Calculated properties

Y4Zr3TaAs4 [No. 12] by DFT (PBEsol) -> density of states within about 0.4 eV of the Fermi level 0.762 states/eV per atom, shear modulus (Hill average) 56.86 GPa, Young's modulus (Hill average) 144.7 GPa, highest zone-centre vibration of the computed cell 254.5 cm⁻¹, energy of mixing from YZrAs and YTaAs in the I4/mmm structure 11.10 meV/atom, Poisson's ratio (Hill average) 0.272
Ti6PdPt [No. 200] by HISS -> density of states within about 0.4 eV of the Fermi level 0.766 states/eV per atom, shear modulus (Hill average) 45.07 GPa, Young's modulus (Hill average) 124.2 GPa, energy of mixing from Ti3Pt and Ti3Pd in the Pm-3n structure 0.975 meV/atom, Poisson's ratio (Hill average) 0.378, longitudinal speed of sound in a polycrystal 5.445 km/s
HfZrTaN3 [C2/c] by DFT (r2SCAN) -> density of states within about 0.4 eV of the Fermi level 0.342 states/eV per atom, highest zone-centre vibration of the computed cell 575.8 cm⁻¹
Nb2MoW [No. 40] by DFT (r2SCAN) -> density of states within about 0.4 eV of the Fermi level 0.924 states/eV per atom, highest zone-centre vibration of the computed cell 261.6 cm⁻¹, energy of mixing from Nb3W and Mo3W in the Pm-3n structure -21.70 meV/atom
BaCaNi2Si2 [No. 99] by DFT (PBEsol) -> density of states within about 0.4 eV of the Fermi level 0.723 states/eV per atom
ZrTi3N2 [Amm2] by DFT (r2SCAN) -> density of states within about 0.4 eV of the Fermi level 0.488 states/eV per atom, highest zone-centre vibration of the computed cell 604.4 cm⁻¹, energy of mixing from Zr2N and Ti2N in the Pnnm structure 41.79 meV/atom
Pd9AlSn2 [No. 164] by SCAN -> density of states within about 0.4 eV of the Fermi level 0.600 states/eV per atom
Be2V [No. 194], in the unit cell of Be2Mo by optPBE-vdW -> density of states within about 0.4 eV of the Fermi level 0.901 states/eV per atom
Pb2HgSnS4 [Pmm2] by hybrid DFT (HSE06) -> density of states within about 0.4 eV of the Fermi level 0.066 states/eV per atom
Hf3TiGa4Sb4 [No. 107] by DFT (r2SCAN) -> density of states within about 0.4 eV of the Fermi level 0.693 states/eV per atom, highest zone-centre vibration of the computed cell 213.0 cm⁻¹, energy of mixing from TiGaSb and HfGaSb in the P4/nmm structure 7.735 meV/atom
TiWMo2Si8 [No. 123] by DFT (PBEsol) -> density of states within about 0.4 eV of the Fermi level 0.234 states/eV per atom, shear modulus (Hill average) 168.0 GPa, Young's modulus (Hill average) 394.6 GPa, elastic constant C11 350.6 GPa, elastic constant C12 143.5 GPa, elastic constant C13 96.19 GPa
Hf3ScTi4P4 [No. 107] by DFT (PBEsol) -> density of states within about 0.4 eV of the Fermi level 0.542 states/eV per atom, shear modulus (Hill average) 96.80 GPa, Young's modulus (Hill average) 241.9 GPa, highest zone-centre vibration of the computed cell 397.1 cm⁻¹, energy of mixing from ScTiP and HfTiP in the P4/nmm structure -5.248 meV/atom, Poisson's ratio (Hill average) 0.250
RbNbF3 [No. 221] by WC (remark: doubtful: a missing or small moment may come from starting with too little spin, or none) -> density of states within about 0.4 eV of the Fermi level 0.973 states/eV per atom
Ti8PbGe3 [No. 44] by DFT (r2SCAN) -> density of states within about 0.4 eV of the Fermi level 0.741 states/eV per atom
TaNbCo4Al6 [No. 139], -0.5% equibiaxial strain in (100) by hybrid DFT (HSE06) -> density of states within about 0.4 eV of the Fermi level 0.311 states/eV per atom, energy relative to the unstrained cell 0.733 meV/atom, mean in-plane stress, positive in tension -1.727 GPa
Sc3IrPt2 [No. 12] by BLYP (remark: doubtful: the cells may differ in a second way, such as a distortion that only some of them made, so their differences needn't come from the stated change) -> density of states within about 0.4 eV of the Fermi level 0.582 states/eV per atom
Sc4TiVNi6 [No. 12], pressure: 5 GPa by BEEF-vdW -> density of states within about 0.4 eV of the Fermi level 0.990 states/eV per atom
Ti2GeSi3 [No. 123], in the unit cell of W2GeSi3 by DFT (PBEsol) -> density of states within about 0.4 eV of the Fermi level 0.852 states/eV per atom
PdAl4Si [No. 141] by hybrid DFT (HSE06) -> density of states within about 0.4 eV of the Fermi level 0.216 states/eV per atom
SrMg [No. 51] by DFT (PBEsol) -> density of states within about 0.4 eV of the Fermi level 0.883 states/eV per atom, highest zone-centre vibration of the computed cell 171.3 cm⁻¹
ScAl2 [No. 194] by BEEF-vdW -> density of states within about 0.4 eV of the Fermi level 0.608 states/eV per atom
ZrTiAu8 [No. 83] by DFT (r2SCAN) -> density of states within about 0.4 eV of the Fermi level 0.540 states/eV per atom, highest zone-centre vibration of the computed cell 201.6 cm⁻¹, energy of mixing from TiAu4 and ZrAu4 in the I4/m structure 0.781 meV/atom
Ta5Nb3Pt2 [No. 38] by DFT (r2SCAN) -> density of states within about 0.4 eV of the Fermi level 0.987 states/eV per atom, highest zone-centre vibration of the computed cell 223.7 cm⁻¹, energy of mixing from Ta4Pt and Nb4Pt in the Fmmm structure 1.146 meV/atom
MgCdMn4Te6 [No. 156], in the unit cell of MgCdZn4Te6 by optB88-vdW -> density of states within about 0.4 eV of the Fermi level 0.528 states/eV per atom, spin polarisation near the Fermi level -65.38 %, largest spin moment on one atom 4.221 μB
MoCo [No. 123] by PBEsol+SOC -> density of states within about 0.4 eV of the Fermi level 0.816 states/eV per atom
BaZnGe [P4/nmm] by r²SCAN+SOC -> density of states within about 0.4 eV of the Fermi level 0.181 states/eV per atom
Ga5AlN4As2 [No. 156], in the unit cell of Ga5AlN4P2 by DFT (LDA) -> density of states within about 0.4 eV of the Fermi level 0.115 states/eV per atom
HfRh2Zn [No. 71] by DFT (PBEsol) -> density of states within about 0.4 eV of the Fermi level 0.267 states/eV per atom
Ca4Au4As3P [Fmm2] by r²SCAN+SOC -> density of states within about 0.4 eV of the Fermi level 0.215 states/eV per atom, energy of mixing from CaAuAs and CaAuP in the P-6m2 structure -0.711 meV/atom
Ba3Fe2PbO9 [No. 164] by DFT (r2SCAN) (remark: not the ground state) -> density of states within about 0.4 eV of the Fermi level 0.113 states/eV per atom, spin polarisation near the Fermi level 72.20 %, largest spin moment on one atom 3.375 μB
RhSi2 [No. 140] by vdW-DF3-opt1 -> density of states within about 0.4 eV of the Fermi level 0.322 states/eV per atom
titanium(IV) telluride [No. 60] by N12 -> density of states within about 0.4 eV of the Fermi level 0.627 states/eV per atom